Computed values

Calculations on Sn2FeMgO6 (space group P1) with r2SCAN+U yield a rms displacement along one axis at 298 K (Mg) of 0.076 Å, a rms displacement along one axis at 298 K (Fe) of 0.074 Å, a rms displacement along one axis at 298 K (Sn) of 0.060 Å and a rms displacement along one axis at 298 K (O) of 0.074 Å. Calculations on LaMg2Pd (space group Cmcm) with r2SCAN meta-GGA yield a rms displacement along one axis at 298 K (La) of 0.106 Å, a rms displacement along one axis at 298 K (Mg) of 0.107 Å and a rms displacement along one axis at 298 K (Pd) of 0.107 Å. Calculations on Zn3BO7P (space group Cm) with r2SCAN meta-GGA yield a rms displacement along one axis at 298 K (Zn) of 0.092 Å, a rms displacement along one axis at 298 K (B) of 0.081 Å, a rms displacement along one axis at 298 K (P) of 0.074 Å and a rms displacement along one axis at 298 K (O) of 0.096 Å. With r2SCAN meta-GGA, we obtain for K3Zn(NO3)Cl4 (space group Pnma) a rms displacement along one axis at 298 K (K) of 0.177 Å, a rms displacement along one axis at 298 K (Zn) of 0.154 Å, a rms displacement along one axis at 298 K (N) of 0.149 Å, a rms displacement along one axis at 298 K (Cl) of 0.189 Å and a rms displacement along one axis at 298 K (O) of 0.180 Å. With r2SCAN meta-GGA, we obtain for CaH4C4O6 (space group C2221) a rms displacement along one axis at 298 K (Ca) of 0.097 Å, a rms displacement along one axis at 298 K (H) of 0.159 Å, a rms displacement along one axis at 298 K (C) of 0.099 Å and a rms displacement along one axis at 298 K (O) of 0.122 Å. With r2SCAN+rVV10, we obtain for Sc2Cs3Cl9 (space group R-3c) a rms displacement along one axis at 298 K (Cs) of 0.158 Å, a rms displacement along one axis at 298 K (Sc) of 0.124 Å and a rms displacement along one axis at 298 K (Cl) of 0.149 Å. With r2SCAN meta-GGA, we obtain for Ba4InNbO8 (space group Cmmm) a rms displacement along one axis at 298 K (Ba) of 0.086 Å, a rms displacement along one axis at 298 K (In) of 0.063 Å, a rms displacement along one axis at 298 K (Nb) of 0.062 Å and a rms displacement along one axis at 298 K (O) of 0.102 Å. Calculations on Ta4Li2O11 (space group R-3c) with r2SCAN meta-GGA yield a rms displacement along one axis at 298 K (Li) of 0.160 Å, a rms displacement along one axis at 298 K (Ta) of 0.063 Å and a rms displacement along one axis at 298 K (O) of 0.082 Å.